DFT results

Formula  Symmetry  Case  Method  Remark  Result
anatase TiO2 with 1 Zn for Ti and 1 W for Ti in 16 formula units  -  lowest arrangement found, stress-free, space group Pmm2, the ideal anatase cell's axes a ≤ b  PBEsol on r²SCAN+rVV10 geometries  not checked against measurements  a-axis Born effective charge averaged over the Ti atoms 6.50 e; average Born dynamical charge of Ti along b 6.45 e; average Born effective charge of Ti along the c axis 5.52 e; a-axis Born effective charge averaged over the Zn atoms 2.70 e; average Born dynamical charge of Zn along b 2.89 e; average Born effective charge of Zn along the c axis 2.77 e
bare θ-TaN(0001), Ta-terminated  -  etch step CF4(g) → CF3 (on 3 Ta) + F (on 3 Ta) (CF4 breaking its C-F bond), simulation cell with a 0.89 nm² cross-section parallel to the surface  transition-state theory on rev-vdW-DF2//r²SCAN+rVV10  not checked against measurements; a structure isn't fully relaxed; its electronic state is in doubt; the surface is metastable, as it has a lower form  log10 of the reaction rate per free site (s⁻¹) from the gas at 1 Torr and 25 °C -12.1; log10 of the reaction rate per free site (s⁻¹) from the gas at 1 Torr and 250 °C -5.5; log10 of the reaction rate per free site (s⁻¹) from the gas at 1 Torr and 600 °C -1.7; log10 of the rate coefficient in s⁻¹ for crossing the activation barrier from the adsorbed state, 25 °C -3.8
amorphous In-Ga-Zn oxide (In:Ga:Zn = 10:1:1)  -  O atom (neighbours In at 2.07 Å (which has 5 O), In at 2.19 Å (5 O), In at 2.19 Å (6 O)), defect-free, quenched sample 5, 1 eV broadening, energy scale calibrated to ZnO's measured peak  r²SCAN with a full core hole  such values missed their lab check; a learned potential made the glass  leading-edge position of the O K-edge XAS at σ_abs = 0.25 Mb 531.14 eV; E_centroid (O K-edge XAS, 528–548 eV) 538.03 eV; E_peak (O K-edge XAS, peak 1 of 3) 532.6 eV; O K-edge XAS peak position (peak 2 of 3) 535.9 eV; position of the 3rd of 3 oxygen K-edge X-ray absorption peaks 538.7 eV
the gas-phase ligand exchange SiH(N(CH3)2)3 + Al(CH3)3 → SiH(CH3)(N(CH3)2)2 + Al(N(CH3)2)(CH3)2  -  -  ωB97X-D3(BJ)  -  ΔS‡ (298 K, 1 bar, singlet path, vs. separated reactants) -210.4 J/(mol K); ZPE contribution to ΔH‡ relative to the separated reactants on the singlet surface 14.1 kJ/mol
monoclinic ZrO₂  P2₁/c, monoclinic  complex of a niobium-for-zirconium substitution and a missing oxygen atom (NbZr–VO), charge 0, spin 1/2, on the O site with 4 Zr at a mean 2.21 Å, about C1 symmetry, nucleus: Nb with 6 O at 2.04 to 2.26 Å, part of the defect and with the most spin  DD-PBE0 on HSE06 geometries  -  net spin within the atom's Voronoi cell 0.775 electrons
amorphous Ru₇₂B₂₈ with one Ru atom replaced by V  -  mean across local environments, one per site  r²SCAN  this method missed its lab check; a learned potential made the glass; sites were chosen for an easy hop of the host's atom  relative activation energy for vacancy hopping vs Ru (barrier difference less binding) -0.15 eV
hydrogen interstitial defect in a-In-Sc-O, In/Sc = 5/1  -  -  HISS  a learned potential made the glass; not checked against measurements; some of its traps are shallow in r2SCAN, and may ionise in a larger cell  std. dev. of the charge-state transition level ε(+1/-1) over sites 0.25 eV; σ[ε(+1/-1)] over sites, any downhill hops included for each charge state 0.28 eV
wurtzite GaN  -  complex of a scandium-for-gallium substitution and a nitrogen interstitial (Sc_Ga–Nᵢ), charge +1, Cs symmetry, local vibrational mode: the highest of 2, mainly a stretch of N-N  r²SCAN  -  mode kinetic energy fraction on the defect N 0.52; mode kinetic energy fraction on N at 1.26 Å from the defect's N 0.48; polar angle θ of the displacement relative to c (defect N) 75 degrees
rhombohedral LaAlO₃  -  zinc-for-aluminum substitution (ZnAl), energetically preferred configuration in each charge state  DD-r²SCAN  not checked against measurements  trap level E_t − E_v (+1/0) 0.77 eV
Sr,W-codoped polar orthorhombic HfO₂ (Pca2₁) with 3.12% Sr and 3.12% W on the cation sites  -  all stresses relaxed to zero, one SQS model Hf₃₀SrWO₆₄, homogeneous (not domain-wall) switching with polar and spacer layers swapped  GGA-PBEsol  the same calculation in r2SCAN+rVV10 missed its lab check; another path to the same state is lower; real films switch at far lower fields  intrinsic coercive field from the maximum slope of the switching path, forward 11.9 MV/cm; intrinsic coercive field from the maximum slope of the switching path, backward 12.2 MV/cm
metathesis reaction Nb(CH₃)₃Cl₂ + Zn(C₂H₅)₂ → Nb(C₂H₅)(CH₃)₂Cl₂ + Zn(C₂H₅)(CH₃) in the gas phase  -  -  ωB97M-V//ωB97X-D3(BJ)  not checked against measurements; a lower saddle may exist  activation enthalpy at 298 K relative to the separated reactants on the singlet surface 16.2 kJ/mol
Si₃Ge (P-4m2) with a substitutional Se concentration of 7.5×10²⁰/cm³ (2.08% of Si lattice sites)  -  chemically ordered alloy, neutral supercell dopants, site coordinated by 2 Si + 2 Ge, host r2SCAN lattice constants, mm2 site symmetry, SOC neglected  LAK on r²SCAN geometries  not checked against measurements; another form is close in energy, and other methods may prefer it; its carriers are neither clearly free nor bound  theoretical doping-induced change in the separation of the host-like conduction and valence band edges 0.025 eV
α-cristobalite SiO₂(101) surface with 4.9 single silanol groups per nm²  -  band of the bend of OH bonded to Si (mixed with the Si-O stretch of OH bonded to Si; one mode per cell) at the reacting site after the step O-MoCl4* + N2H4 → O-MoCl3(NHNH2)* + HCl (earlier: MoCl5 binds at O-H and loses Cl as HCl), cell covering 1.6 square nanometres  GGA-PBEsol  not checked against measurements; the product may have lower forms  integrated IR absorption intensity per cell, polarised along the surface normal 14 km/mol
H adatom on the ferromagnetic Ni(100) surface  -  hydrogen coverage of 1.8 nm⁻², most stable position  rev-vdW-DF2  -  vertical position of H above the clean surface's outermost atoms 0.64 Å; H–Ni nearest-neighbour distance 1.84 Å; H Bader charge -0.22 e; change in the slab's total magnetization -0.4 μ_B
cubic Cu  Fm3̄m, cubic  (100) cleavage with F occupying interstitial sites on the fracture plane, F coverage 3.92 atoms nm⁻² or 1 per 4 primitive 1×1 cells, no net cell charge, cleavage through a 1.79 Å interlayer gap  r²SCAN  -  rigid decohesion energy at an opening of 0.25 Å 0.175 J m-2; rigid decohesion energy at an opening of 0.45 Å 0.441 J m-2; rigid decohesion energy at an opening of 0.49 Å 0.497 J m-2; rigid decohesion energy at an opening of 0.65 Å 0.721 J m-2; rigid decohesion energy at an opening of 0.9 Å 1.033 J m-2; rigid decohesion energy at an opening of 1.4 Å 1.479 J m-2
surface decomposition of CH₂NH₂* to CHNH₂* + H* on the Si termination of Mo₅Si₃(110)  -  -  harmonic transition-state theory on rev-vdW-DF2  this method missed its lab check on barriers  decadic logarithm of the forward rate coefficient in s⁻¹ at 200 °C 4.5; decadic logarithm of the forward rate coefficient in s⁻¹ at 300 °C 5.8; decadic logarithm of the forward rate coefficient in s⁻¹ at 400 °C 6.8; log10 of the reverse reaction rate per site in s⁻¹ at unit coverages and 300 °C 5.3
H₂O adsorbate on Ru(0001) precovered with acetylacetonate (acac) at an areal density of 2.5 nm⁻²  -  1.59 nm² cell, acac: acetylacetonate  rev-vdW-DF2  this method missed its lab check on clean surfaces; the clean surface's cell may differ in width  shift in adsorption energy vs. the clean surface (positive if weaker) -0.70 eV
diamond (C)  -  substitutional cobalt impurity (CoC), spin-polarized, total moment 0 μB at charge state +1 and 1 μB at charge state 0  r²SCAN  such values missed their lab check  PL FWHM (0 K, electron capture, initial charge +1) 0.23 eV; PL band width W(0 K) for hole capture by the 0 state 0.26 eV
elementary step MoOCl₃* → MoCl₃* + O* on Si-covered Mo(110) with 10.7 preadsorbed Si atoms per nm²  -  1.12 nm² of surface per periodic cell  harmonic transition-state theory on rev-vdW-DF2  this method missed its lab check on clean surfaces' barriers; the surface itself rearranges; only an estimate, as no saddle converged; may be too fast, as any rise to the separated fragments isn't counted  decadic logarithm of the forward rate coefficient in s⁻¹ at 200 °C 11.8; decadic logarithm of the forward rate coefficient in s⁻¹ at 300 °C 11.9; decadic logarithm of the forward rate coefficient in s⁻¹ at 400 °C 11.9; common logarithm of the reaction probability per molecule striking the surface from the gas at 300 °C 0.0
α-Al2O3  R-3c  Ga on Al's site next to Y on Al's site, in its lowest form at each charge  DD-r²SCAN  its two charges lie on unlike sites or axes; not checked against measurements  trap level E_t − E_v (+1/0) 1.45 eV; pressure coefficient of ε(+1/0) − E_V -6 meV/GPa; ∂(E_CBM − ε(+1/0))/∂P 56 meV/GPa
CH2C(O)CHC(CH)O adsorbed on Al/Ru-terminated RuAl(110)  -  -  rev-vdW-DF2  -  shortest C–Ru bond length between adsorbate and surface 2.05 Å; shortest C–Al bond length between adsorbate and surface 2.45 Å; shortest O–Al bond length between adsorbate and surface 1.83 Å; longest carbon-carbon bond length in the adsorbate 1.47 Å; C-O bond length of the adsorbed species 1.35 Å
GeTe  R3m  polar rhombohedral structure, in tension along [2-1-13], other stresses relaxed  r²SCAN  -  Ge-Te bond length (most elongated bond of this type) under a tensile strain of 0% 3.297 Å; Ge-Te bond length (most elongated bond of this type) under a tensile strain of 1% 3.326 Å; Ge-Te bond length (most elongated bond of this type) under a tensile strain of 2.5% 3.373 Å; Ge-Te bond length (most elongated bond of this type) under a tensile strain of 5% 3.456 Å; Ge-Te bond length (most elongated bond of this type) under a tensile strain of 7.5% 3.535 Å; Ge-Te bond length (most elongated bond of this type) under a tensile strain of 8.8% 3.568 Å
a-In-Zn-O (cation ratio In:Zn = 1:1)  -  O atom (bonded to 1 In and 2 Zn; 2.95 Å from the defect) at interstitial H (charge -1; as H on metal; nearest metals Zn at 1.6 Å, In at 2.0 Å, Zn at 2.4 Å, Zn at 2.7 Å and Zn at 3.1 Å)  LAK on r²SCAN geometries  such values missed their lab check; a learned potential made the glass; usually not the lowest form at this charge; includes a lasting rearrangement of the glass  ¹⁷O QCC (C_Q) -4.04 MHz
surface-bound CH₃N(CH₃)CH₂CHNCH on aluminum-terminated NiAl(100)  -  -  RPBE//rev-vdW-DF2  the same calculation in rev-vdW-DF2 missed its lab check  formation energy E_f with respect to gaseous CH₄, NH₃ and H₂ 6.02 eV